Calculated properties

When B2 MnNi (Pm-3m) (uniaxially strained by +1.6% along [110]) is calculated with HSEsol, the calculated energy gap is 0.0 eV. As measured, unstrained MnNi (L1_0, P4/mmm) has a band gap of 0 eV (a metal, no gap).
We ran B1WC on Ag2HgSiTe4 (I-42m) and found that its calculated energy gap is 0.6 eV.
When ordered InSb0.25P0.75 (P-43m) is calculated with HSE, the calculated energy gap is 0.7 eV.
When ordered AuGaS1.5Se0.5 (R3m) is calculated with HISS, the calculated energy gap is 0.0 eV.
When FScSe (C2/m) is calculated with HSE06+D3, the calculated energy gap is 2.7 eV.
When alpha-PbO2 (Pbcn) (+1% uniaxial strain along [100]) is calculated with HSE12+SOC, the calculated energy gap is 0.8 eV. In experiments on unstrained PbO2 (β, P42/mnm), the optical gap is 1.7 eV.
We ran optB88-vdW on ordered LiLuS0.5Te1.5 (C2) and found that its calculated energy gap is 2.1 eV.
When ordered Ba0.5Sr0.5HN (Amm2) is calculated with r2SCAN+D3(BJ), the calculated energy gap is 1.3 eV.
We ran evGW0@r2SCAN on NaRhSe2 (R-3m) and found that its calculated energy gap is 1.3 eV.
When NaScSe2 (R3m) is calculated with RS-DDH, the calculated energy gap is 2.4 eV.
When Cd4HgS4Te (Imm2) (-1% biaxial strain in the (001) plane) is calculated with DD-r2SCANH+SOC, the calculated energy gap is 1.1 eV.
We ran BEEF-vdW on zinc-blende HgSe (F-43m) (+1% (110) biaxial strain) and found that its calculated energy gap is 0.0 eV. Experimentally, unstrained HgSe (F-43m) has a band gap of 0.0 eV (zero-gap material).